Simulation summary

F on O's site in amorphous In-Ga-Zn oxide (In:Ga:Zn = 3:1:2), mean over sites, Fermi level at the conduction band minimum, against ½F2 and ½O2 | HISS (remark: a learned potential made the glass; not checked against measurements; some sites trap no further electrons; some of its traps are shallow in r2SCAN, and may ionise in a larger cell) | formation energy (charge -1): 0.52 eV
W(110) (clean surface), phenylphosphonic acid adsorbed, supercell area of 1.13 nm² | transition-state theory on optB88-vdW//r²SCAN+rVV10 (remark: not checked against measurements) | Arrhenius activation energy of molecular desorption (250 °C): 3.64 eV | log10 of the rate constant of molecular desorption in s⁻¹ (150 °C): -23.0 | log10 of the rate constant of molecular desorption in s⁻¹ (250 °C): -14.7 | log10 of the rate constant of molecular desorption in s⁻¹ (350 °C): -9.1 | log10 of the rate constant of molecular desorption in s⁻¹ (450 °C): -5.1
a free-standing (001) film of 2 cation layers cut from monoclinic (P21/c) HfO2, in-plane lattice relaxed, with areas as cut, bare | r²SCAN+rVV10 (remark: not checked against measurements; the film left that phase as it relaxed, and what it became depends on the search) | mean bond length in cation layer 1 (counted from the surface, mean of both faces): 2.043 Å
Mo((CH3)3CN)2(HN(CH3)2)(NH2) adsorbed on Mo/N-terminated β-Mo2N(001) | rev-vdW-DF2 (remark: the program warned about an electronic state) | net Bader charge on the adsorbate: -0.90 e | work function change on adsorption (one adsorbate per 1.62 nm²): -1.29 eV | highest harmonic wavenumber of the adsorbate: 3406 cm-1
bare RuAl(110), surface Ru atom (bonded to H, 6 Al and 4 Ru, and to C of the adsorbate; 0.1 Å above the adsorbate-free surface's top heavy atom) beside reacted SiHMe3 (split into C2H6Si (on Ru), H (on Ru) and CH3 (on Ru)), coverage 1.00 per nm² | RPBE ΔSCF on r²SCAN+rVV10 geometries (remark: its lab check passed, but had no case like this; its calibration, in a metal, may not carry over; other products may be lower) | core-level Ru 3d5/2 binding energy (from the Fermi level, calibrated to one measured line): 278.83 eV
HCN(ads) → CH(ads) + N(ads) on Si-terminated PtSi(011) (axes b < a < c) | harmonic transition-state theory on rev-vdW-DF2 (remark: this method missed its lab check on barriers; the surface itself rearranges; a lower minimum than the products' lies just after the saddle; a much lower path may exist) | log10 of the backward rate constant in s⁻¹ (300 °C, per site at unit coverages): 8.0
clean (001) surface of silicon with 2×1 periodicity, reaction Ge2H6(g) → GeH3* + GeH3* (dissociative adsorption; the two halves go to facing atoms of two dimer rows) at whichever two nearby dimer atoms give the lowest path (bare Si and bare Si), surface supercell of 2.36 nm² | HSE06-D3(BJ)//r²SCAN+rVV10 (remark: not checked against measurements; a state with two lone dangling bonds may have a lower, spin-polarized form) | reaction energy (from the separated reactants to the product): -2.37 eV
reduced-density amorphous InGaZnO4 (ρ = 5.24 g cm⁻³), O vacancy holding two H (charge +1; as one H on metal and a hydroxyl; the missing O was bonded to 1 In, 1 Ga and 1 Zn; nearest metals Ga at 1.7 Å, Zn at 2.0 Å, Zn at 2.9 Å, In at 3.0 Å and In at 3.6 Å) | r2SCAN (remark: not checked against measurements; a learned potential made the glass) | standard deviation of the whole ESR pattern from In, Ga and H hyperfine splittings: 510.2 mT | standard deviation of the whole ESR pattern from In, Ga and H hyperfine splittings (without the nucleus that adds most): 50.4 mT | participation ratio of the spin (as a share of a cell of about 170 atoms): 0.039
amorphous Al2O3 with 7.2 F atoms/nm², surface Al atom (bonded to 2 F and 3 O, and to Cl of the adsorbate; 3.3 Å below the adsorbate-free surface's top heavy atom) beside intact adsorbed TiCl4, areal coverage of 0.90 per square nanometer | HSE06 ΔSCF on r²SCAN+rVV10 geometries (remark: its lab check passed, but had no case like this; one small patch, and a learned potential made the glass; the surface is metastable, as it has a lower form; partly dissociated, with a bond stretched by over 18%; a bond of the surface opens) | core-level Al 2p3/2 binding-energy shift (relative to the substrate's own line): 0.47 eV
splitting of chemisorbed SiF3N(CH3)2 into adsorbed SiF2N(CH3)2 and a fluorine adatom on Si-terminated WSi2(112) with the tetragonal structure | rev-vdW-DF2 (remark: not checked against measurements) | reaction energy (each species adsorbed separately): -1.18 eV
a Si dangling bond (backed by two Si and one O) near the interface of HfO2 on Si(001), 0.4 Å into the Si from interface 1, the upper (001) face of Si against HfO2, total charge 0, reaction: Si• + H2O → Si-OH + H | LC-ωPBE (remark: one path at one site in one model; the released atom ends up bonded, not free; an end point may not be fully relaxed; the path dips below its start; not checked against measurements) | reaction energy (final less initial state): -0.06 eV
the aqueous cleavage of the Si-Si bond of Si(OH)3-SiH3 (a cluster model of silicon) by OH⁻, 1 further explicit water, etchant at 1 mol/L, associative path | ωB97M-V/SMD//B3LYP-D4 (remark: this method missed its lab check; with so few waters the separated reactants lie too high, so the etchant seems too reactive) | electronic energy of the product complex relative to the separated reactants: -183.7 kJ/mol
gaseous Ru(CO)2(PF3)⁻, doublet, anion of: dicarbonyl(trifluorophosphine)ruthenium | ωB97X-D3(BJ) | zero-point energy: 0.702 eV
alpha-quartz silica (P3_221), zirconium–oxygen complex (Zr_Si–O_i), charge +2, spin 1, about C1 symmetry, nucleus: O with 2 Si at 1.62 Å, 2.85 Å from the atom with the most spin | HSE06 | net p spin on the atom (in its PAW sphere): 0.008 electrons
(31-42) twin boundary in hcp Ru | RPBE (remark: the same calculation in r2SCAN missed its lab check) | grain boundary energy: 1.883 J/m²
Si-doped tetragonal ZrO2 (P42/nmc) with 6.25% of the cation sites substituted, Zr30Si2O64 SQS supercell, one configuration, matched to the polar phase's (111) plane at +2% biaxial strain, own lowest-energy orientation | r²SCAN+rVV10 (remark: not checked against measurements; the tetragonal cell is distorted, and is tetragonal only on average) | mean optical permittivity: 4.92
gas-phase dissociation Rh(acac)(C2H4) → Rh(acac) + C2H4, acac: acetylacetonato | PBE0-D3(BJ)//ωB97X-D3(BJ) (remark: not checked against measurements; a ground state's spin is unsure) | bond dissociation energy at 0 K: 1.94 eV
zircon-type hafnium silicate, antimony dopant on a hafnium site, charge -1, atom: Si with 4 O at 1.61 to 1.63 Å, 3.0 Å from the defect | PBEsol ΔSCF on r²SCAN geometries (remark: such values missed their lab check; the frozen core may make Si's shifts 10 to 20% too large) | core-level Si 2p binding-energy shift (relative to the perfect crystal): -0.48 eV
tetragonal (P42/nmc) HfO2 with Ce on 6.25% of the cation sites, clamped to the polar phase's (111) plane at -3% biaxial strain, in its own lowest orientation, one quasi-random Hf30Ce2O64 cell | r²SCAN+rVV10 (remark: the tetragonal cell is distorted, and is tetragonal only on average) | volume per cation site: 34.36 Å³ | mean in-plane stress (positive if tensile): 1.3 GPa
amorphous In-Ga-Zn oxide (In:Ga:Zn = 2:1:3), O atom (neighbours Zn at 1.99 Å (which has 4 O), Zn at 2.01 Å (4 O), In at 2.13 Å (6 O), In at 2.24 Å (5 O); 3.48 Å from the defect) at an O vacancy holding one H (charge 0; as H on metal; the missing O was bonded to 2 In, 1 Ga and 1 Zn; nearest metals In at 1.7 Å, In at 1.8 Å, Ga at 2.5 Å, Zn at 2.6 Å and Zn at 3.2 Å) | r2SCAN (remark: a learned potential made the glass; this form is never the stable one in HSE06) | net s spin on the atom (in its PAW sphere): 0.003 electrons | net p spin on the atom (in its PAW sphere): 0.049 electrons
C dangling bond (backed by three Si) with added NH2 near the interface of SiO2 on the polar faces of 4H-SiC, C-face (000-1) 4H-SiC under study at interface 2 with SiO2, defect depth 0.9 Å in the 4H-SiC | HSE06 (remark: one site in one model; shallow levels aren't counted; a lower structure may be missing) | stable charge with the Fermi level at the VBM of 4H-SiC: 1 e | stable charge with the Fermi level at the CBM of 4H-SiC: 0.00 e
amorphous Si3N4 with surface densities of 4.3 NH2 and 4.3 NH per nm², reaction [C5H7O2]* + Mo(PhEt)2 → [C5H7O2]Mo(PhEt)* + PhEt (Mo(PhEt)2 = bis(ethylbenzene)molybdenum) at a full inhibitor layer of acetylacetone (enol) (bound by Hacac + NH2* → C5H7O2* + NH3; 3.4 per nm²), less one molecule per cell,, supercell area 1.16 nm², p_gas = 10 Pa | transition-state theory on HSE06-D3(BJ)//r²SCAN+rVV10 (remark: not checked against measurements; crowded by its periodic images; from a constrained structure, not a true saddle; its edge-sharing tetrahedra may be unusually reactive; one patch of a glass that a learned potential made; the slab has a lower form; the top may be a constrained point on the way into the layer; with estimated vibrations) | log10 of the net rate per site in s⁻¹, ignoring competing reactions (150 °C): -13.4 | log10 of the net rate per site in s⁻¹, ignoring competing reactions (250 °C): -11.4 | log10 of the net rate per site in s⁻¹, ignoring competing reactions (350 °C): -10.1
wurtzite GaN containing 4.17 at.% dysprosium relative to total cations, zero stress, single Ga46Dy2N48 SQS, monodomain state | PBEsol (remark: the same calculation in r2SCAN+rVV10 missed its lab check) | piezoelectric constant d33: 3.4 pm/V | piezoelectric constant d31: -1.7 pm/V | piezoelectric constant d15: -3.6 pm/V | piezoelectric constant d33,f of a clamped film (along c): 2.42 pm/V
an adlayer of SiH3 on Si-terminated Mo5Si3(110), 1.01 nm² cell | RPBE//rev-vdW-DF2 (remark: not checked against measurements) | mean formation energy per adsorbate (1.0 per nm², against SiH4(g) and H2(g)): -0.81 eV | mean formation energy per adsorbate (2.0 per nm², against SiH4(g) and H2(g)): -0.75 eV | mean formation energy per adsorbate (3.0 per nm², against SiH4(g) and H2(g)): -0.69 eV | mean formation energy per adsorbate (5.0 per nm², against SiH4(g) and H2(g)): -0.44 eV | mean formation energy per adsorbate (6.0 per nm², against SiH4(g) and H2(g)): -0.37 eV | mean formation energy per adsorbate (7.0 per nm², against SiH4(g) and H2(g)): -0.20 eV